polar orthorhombic (Pca21) Hf0.5Zr0.5O2 with Ca on 6.25% of the cation sites and Ta on 12.5% of the cation sites, stress-free, one quasi-random Hf13Zr13Ta4Ca2O64 cell, uniform polarization reversal with oxygen crossing the cation planes, through Pbcm by DFT (PBEsol) (remark: the same calculation in r2SCAN+rVV10 missed its lab check; real films switch at far lower fields) -> intrinsic coercive field from the path's steepest slope (forward) 17.8 MV/cm, intrinsic coercive field from the path's steepest slope (backward) 21.2 MV/cm
polar o-Hf0.5Zr0.5O2 with 6.25% of the cations replaced by Ca and 3.12% of the O sites left vacant as compensation, 0% biaxially strained (001) film, disorder represented by a single Hf15Zr15Ca2O62 SQS, concerted polarization flip, polar and spacer layers exchanging roles by r2SCAN+rVV10 (remark: this method missed its lab check; real films switch at far lower fields) -> intrinsic coercive field from the path's steepest slope (forward) 8.1 MV/cm, intrinsic coercive field from the path's steepest slope (backward) 4.2 MV/cm
polar orthorhombic (Pca21) Hf0.5Zr0.5O2 with Zn on 3.12% of the cation sites and W on 3.12% of the cation sites, stress-free, one quasi-random Hf15Zr15ZnWO64 cell, uniform polarization reversal through the tetragonal structure by DFT (r2SCAN) (remark: the same calculation in r2SCAN+rVV10 missed its lab check; the tetragonal structure is no minimum here, so the path may pass by others; real films switch at far lower fields) -> intrinsic coercive field from the path's steepest slope (forward) 11.1 MV/cm, intrinsic coercive field from the path's steepest slope (backward) 10.6 MV/cm
polar o-Hf0.5Zr0.5O2 with 6.25% of the cations replaced by Al and 1.56% of the O sites left vacant as compensation, +1% biaxially strained (001) film, disorder represented by a single Hf15Zr15Al2O63 SQS, concerted polarization flip, polar and spacer layers exchanging roles by DFT (LDA) (remark: the same calculation in r2SCAN+rVV10 missed its lab check; real films switch at far lower fields) -> intrinsic coercive field from the path's steepest slope (forward) 24.0 MV/cm, intrinsic coercive field from the path's steepest slope (backward) 20.3 MV/cm
polar orthorhombic (Pca21) ZrO2 with Sc on 6.25% of the cation sites and H on 3.12% of the anion sites, stress-free, one quasi-random Zr30Sc2O62H2 cell, uniform polarization reversal through the tetragonal structure by DFT (r2SCAN) (remark: the same calculation in r2SCAN+rVV10 missed its lab check; real films switch at far lower fields) -> intrinsic coercive field from the path's steepest slope (forward) 10.2 MV/cm, intrinsic coercive field from the path's steepest slope (backward) 9.1 MV/cm
polar o-Hf0.5Zr0.5O2 with 3.12% of the cations replaced by Sr and 1.56% of the O sites left vacant as compensation, (001) thin film, in-plane biaxial strain -2%, one Zr16Hf15SrO63 quasirandom supercell, homogeneous ferroelectric switching along the Pbcm path in which O²⁻ penetrates the cation planes by r2SCAN+rVV10 (remark: this method missed its lab check; real films switch at far lower fields) -> intrinsic coercive field from the path's steepest slope (forward) 18.2 MV/cm, intrinsic coercive field from the path's steepest slope (backward) 19.7 MV/cm
polar o-HfO2 with 6.25% of the cations replaced by In and 1.56% of the O sites left vacant as compensation, 0% biaxially strained (111) film, disorder represented by a single Hf30In2O63 SQS, concerted polarization flip, polar and spacer layers exchanging roles by r2SCAN+rVV10 (remark: this method missed its lab check; another path to the same state is lower; real films switch at far lower fields) -> intrinsic coercive field from the path's steepest slope (forward) 16.0 MV/cm, intrinsic coercive field from the path's steepest slope (backward) 14.9 MV/cm
wurtzite AlN with Mg on 8.33% of the cation sites and Zr on 8.33% of the cation sites, (0001) film at +3% biaxial strain, one quasi-random Al40Mg4Zr4N48 cell, uniform polarization reversal through the layered hexagonal structure by r2SCAN+rVV10 (remark: this method missed its lab check; real films switch at far lower fields) -> intrinsic coercive field from the path's steepest slope (forward) 15.9 MV/cm, intrinsic coercive field from the path's steepest slope (backward) 15.9 MV/cm
polar o-HfO2 with 6.25% of the cations replaced by Sc and 1.56% of the O sites left vacant as compensation, uniform switching through the tetragonal structure, (111) film, ε_biax = -3%, one quasirandom Hf30Sc2O63 cell by DFT (LDA) (remark: the same calculation in r2SCAN+rVV10 missed its lab check; real films switch at far lower fields) -> intrinsic coercive field from the path's steepest slope (forward) 10.9 MV/cm, intrinsic coercive field from the path's steepest slope (backward) 8.9 MV/cm
HfO2:(Sr,Mo) in the polar Pca2₁ phase, on 3.12% and 3.12% of cation sites respectively, zero stress, single Hf30SrMoO64 SQS, homogeneous polarization switching via Pbcm, O ions crossing the cation planes by DFT (PBEsol) (remark: the same calculation in r2SCAN+rVV10 missed its lab check; real films switch at far lower fields) -> intrinsic coercive field from the path's steepest slope (forward) 18.3 MV/cm, intrinsic coercive field from the path's steepest slope (backward) 20.0 MV/cm
wurtzite-structure GaN containing 16.7 at.% zinc and 16.7 at.% silicon relative to total cations, (0001) thin film, in-plane biaxial strain +2%, one Ga32Zn8Si8N48 quasirandom supercell, homogeneous ferroelectric switching along the path through the planar h-BN-like configuration by r2SCAN+rVV10 (remark: this method missed its lab check; real films switch at far lower fields) -> intrinsic coercive field from the path's steepest slope (forward) 39.6 MV/cm, intrinsic coercive field from the path's steepest slope (backward) 40.0 MV/cm
wurtzite-structure AlN containing 4.17 at.% magnesium and 4.17 at.% germanium relative to total cations, stress-free, single Al44Mg2Ge2N48 special quasirandom structure, collective polarization reversal through the hexagonal-BN-like intermediate by DFT (r2SCAN) (remark: the same calculation in r2SCAN+rVV10 missed its lab check; real films switch at far lower fields) -> intrinsic coercive field from the path's steepest slope (forward) 32.8 MV/cm, intrinsic coercive field from the path's steepest slope (backward) 33.4 MV/cm
wz-Al0.67Sc0.33N alloyed with As at an anion fraction of 2.08%, stress-free, single Al32Sc16N47As special quasirandom structure, collective polarization reversal through the hexagonal-BN-like intermediate by DFT (r2SCAN) (remark: the same calculation in r2SCAN+rVV10 missed its lab check; real films switch at far lower fields) -> intrinsic coercive field from the path's steepest slope (forward) 16.0 MV/cm, intrinsic coercive field from the path's steepest slope (backward) 15.4 MV/cm
wz-ZnS with a cation-site Cd concentration of 50%, stress-free, single Zn24Cd24S48 special quasirandom structure, collective polarization reversal through the hexagonal-BN-like intermediate by r2SCAN+rVV10 (remark: this method missed its lab check; real films switch at far lower fields) -> intrinsic coercive field from the path's steepest slope (forward) 31.2 MV/cm, intrinsic coercive field from the path's steepest slope (backward) 31.3 MV/cm
polar orthorhombic (Pca21) HfO2 with Ag on 6.25% of the cation sites and compensating vacancies on 4.69% of the O sites, stress-free, one quasi-random Hf30Ag2O61 cell, uniform polarization reversal with oxygen crossing the cation planes, through Pbcm by DFT (LDA) (remark: the same calculation in r2SCAN+rVV10 missed its lab check; real films switch at far lower fields) -> intrinsic coercive field from the path's steepest slope (forward) 24.7 MV/cm, intrinsic coercive field from the path's steepest slope (backward) 17.0 MV/cm
Hf0.5Zr0.5O2:(Ba,W) in the polar Pca2₁ phase, on 6.25% and 6.25% of cation sites respectively, no applied stress, Hf14Zr14Ba2W2O64 quasirandom supercell (one configuration), homogeneous reversal via polar-spacer layer interchange by r2SCAN+rVV10 (remark: this method missed its lab check; real films switch at far lower fields) -> intrinsic coercive field from the path's steepest slope (forward) 5.9 MV/cm, intrinsic coercive field from the path's steepest slope (backward) 8.5 MV/cm
polar orthorhombic (Pca21) Hf0.5Zr0.5O2, (011) film at -3% biaxial strain, one quasi-random Hf16Zr16O64 cell, uniform polarization reversal with oxygen crossing the cation planes, through Pbcm by DFT (PBEsol) (remark: the same calculation in r2SCAN+rVV10 missed its lab check; real films switch at far lower fields) -> intrinsic coercive field from the path's steepest slope (forward) 17.3 MV/cm, intrinsic coercive field from the path's steepest slope (backward) 19.2 MV/cm
wurtzite-structure AlN containing 16.7 at.% magnesium and 16.7 at.% zirconium relative to total cations, (0001) thin film, in-plane biaxial strain +1%, one Al32Mg8Zr8N48 quasirandom supercell, homogeneous ferroelectric switching along the path through the planar h-BN-like configuration by r2SCAN+rVV10 (remark: this method missed its lab check; real films switch at far lower fields) -> intrinsic coercive field from the path's steepest slope (forward) 20.0 MV/cm, intrinsic coercive field from the path's steepest slope (backward) 19.4 MV/cm
polar orthorhombic (Pca21) Hf0.5Zr0.5O2 with Se on 1.56% of the anion sites, stress-free, one quasi-random Hf16Zr16O63Se cell, uniform polarization reversal through the tetragonal structure by r2SCAN+rVV10 (remark: this method missed its lab check; the tetragonal structure is distorted; real films switch at far lower fields) -> intrinsic coercive field from the path's steepest slope (forward) 15.4 MV/cm, intrinsic coercive field from the path's steepest slope (backward) 13.6 MV/cm
polar orthorhombic (Pca21) HfO2 with Er on 6.25% of the cation sites and compensating vacancies on 1.56% of the O sites, (111) film at -2% biaxial strain, one quasi-random Hf30Er2O63 cell, uniform polarization reversal with the polar and spacer layers swapping roles by DFT (r2SCAN) (remark: the same calculation in r2SCAN+rVV10 missed its lab check; real films switch at far lower fields) -> intrinsic coercive field from the path's steepest slope (forward) 11.9 MV/cm, intrinsic coercive field from the path's steepest slope (backward) 10.4 MV/cm
Pca2₁ ZrO2 with 12.5% V on cation sites and 6.25% N on anion sites, fully relaxed, one Zr28V4O60N4 SQS, uniform switching through the tetragonal P4_2/nmc structure by DFT (r2SCAN) (remark: the same calculation in r2SCAN+rVV10 missed its lab check; the polar phase is strongly distorted; a more distorted form of the stress-free polar phase is lower; real films switch at far lower fields) -> intrinsic coercive field from the path's steepest slope (forward) 25.4 MV/cm, intrinsic coercive field from the path's steepest slope (backward) 14.7 MV/cm
ZrO2:(La,Ta) in the polar Pca2₁ phase, on 6.25% and 6.25% of cation sites respectively, (001) thin film, in-plane biaxial strain +2%, one Zr28La2Ta2O64 quasirandom supercell, homogeneous ferroelectric switching along the Pbcm path in which O²⁻ penetrates the cation planes by DFT (PBEsol) (remark: the same calculation in r2SCAN+rVV10 missed its lab check; real films switch at far lower fields) -> intrinsic coercive field from the path's steepest slope (forward) 14.0 MV/cm, intrinsic coercive field from the path's steepest slope (backward) 14.2 MV/cm
polar orthorhombic (Pca21) HfO2 with Tm on 6.25% of the cation sites and compensating vacancies on 1.56% of the O sites, stress-free, one quasi-random Hf30Tm2O63 cell, uniform polarization reversal through the tetragonal structure by DFT (LDA) (remark: the same calculation in r2SCAN+rVV10 missed its lab check; the tetragonal structure is distorted; real films switch at far lower fields) -> intrinsic coercive field from the path's steepest slope (forward) 17.3 MV/cm, intrinsic coercive field from the path's steepest slope (backward) 13.1 MV/cm
wurtzite-structure AlN containing 16.7 at.% zinc and 16.7 at.% silicon relative to total cations, (0001) thin film, in-plane biaxial strain +1%, one Al32Zn8Si8N48 quasirandom supercell, homogeneous ferroelectric switching along the path through the planar h-BN-like configuration by DFT (LDA) (remark: the same calculation in r2SCAN+rVV10 missed its lab check; real films switch at far lower fields) -> intrinsic coercive field from the path's steepest slope (forward) 36.5 MV/cm, intrinsic coercive field from the path's steepest slope (backward) 36.4 MV/cm
Hf0.5Zr0.5O2:(Ga,P) in the polar Pca2₁ phase, on 3.12% and 3.12% of cation sites respectively, zero stress, single Hf15Zr15GaPO64 SQS, homogeneous polarization switching via Pbcm, O ions crossing the cation planes by DFT (r2SCAN) (remark: the same calculation in r2SCAN+rVV10 missed its lab check; real films switch at far lower fields) -> intrinsic coercive field from the path's steepest slope (forward) 34.0 MV/cm, intrinsic coercive field from the path's steepest slope (backward) 34.0 MV/cm
HfO2:(Sc,W) in the polar Pca2₁ phase, on 6.25% and 3.12% of cation sites respectively, no applied stress, Hf29Sc2WO64 quasirandom supercell (one configuration), homogeneous reversal via polar-spacer layer interchange by DFT (r2SCAN) (remark: the same calculation in r2SCAN+rVV10 missed its lab check; another path to the same state is lower; real films switch at far lower fields) -> intrinsic coercive field from the path's steepest slope (forward) 20.2 MV/cm, intrinsic coercive field from the path's steepest slope (backward) 18.3 MV/cm
Mg-doped, O-deficient Pca2_1 ZrO2 with Mg on 3.12% of cation sites and O vacancies on 1.56% (charge-compensating) plus 1.56% (uncompensated) of the O sites, zero stress, single Zr31MgO62 SQS, homogeneous polarization switching via Pbcm, O ions crossing the cation planes by DFT (PBEsol) (remark: the same calculation in r2SCAN+rVV10 missed its lab check; real films switch at far lower fields) -> intrinsic coercive field from the path's steepest slope (forward) 13.6 MV/cm, intrinsic coercive field from the path's steepest slope (backward) 13.2 MV/cm
polar o-HfO2 with 6.25% of the cations replaced by Pr and 1.56% of the O sites left vacant as compensation, fully relaxed, one Hf30Pr2O63 SQS, uniform switching through the tetragonal P4_2/nmc structure by DFT (LDA) (remark: the same calculation in r2SCAN+rVV10 missed its lab check; the tetragonal structure is distorted; real films switch at far lower fields) -> intrinsic coercive field from the path's steepest slope (forward) 20.3 MV/cm, intrinsic coercive field from the path's steepest slope (backward) 15.5 MV/cm
polar o-Hf0.5Zr0.5O2 with 6.25% of the cations replaced by Er and 1.56% of the O sites left vacant as compensation, (111) thin film, in-plane biaxial strain 0%, one Hf15Zr15Er2O63 quasirandom supercell, homogeneous ferroelectric switching along the Pbcm path in which O²⁻ penetrates the cation planes by DFT (PBEsol) (remark: the same calculation in r2SCAN+rVV10 missed its lab check; real films switch at far lower fields) -> intrinsic coercive field from the path's steepest slope (forward) 18.2 MV/cm, intrinsic coercive field from the path's steepest slope (backward) 17.0 MV/cm
HfO2:(Y,V) in the polar Pca2₁ phase, on 9.38% and 9.38% of cation sites respectively, no applied stress, Hf26Y3V3O64 quasirandom supercell (one configuration), homogeneous reversal via polar-spacer layer interchange by DFT (r2SCAN) (remark: the same calculation in r2SCAN+rVV10 missed its lab check; another path to the same state is lower; real films switch at far lower fields) -> intrinsic coercive field from the path's steepest slope (forward) 9.8 MV/cm, intrinsic coercive field from the path's steepest slope (backward) 6.0 MV/cm
wz-Zn0.67Mg0.33O with Al and compensating vacancies on 8.33% and 4.17% of the cation lattice sites, respectively, stress-free, single Zn26Mg16Al4O48 special quasirandom structure, collective polarization reversal through the hexagonal-BN-like intermediate by r2SCAN+rVV10 (remark: this method missed its lab check; real films switch at far lower fields) -> intrinsic coercive field from the path's steepest slope (forward) 6.4 MV/cm, intrinsic coercive field from the path's steepest slope (backward) 6.0 MV/cm
Hf0.5Zr0.5O2:(Ba,W) in the polar Pca2₁ phase, on 3.12% and 3.12% of cation sites respectively, no applied stress, Hf15Zr15BaWO64 quasirandom supercell (one configuration), homogeneous reversal via polar-spacer layer interchange by DFT (PBEsol) (remark: the same calculation in r2SCAN+rVV10 missed its lab check; real films switch at far lower fields) -> intrinsic coercive field from the path's steepest slope (forward) 9.6 MV/cm, intrinsic coercive field from the path's steepest slope (backward) 9.1 MV/cm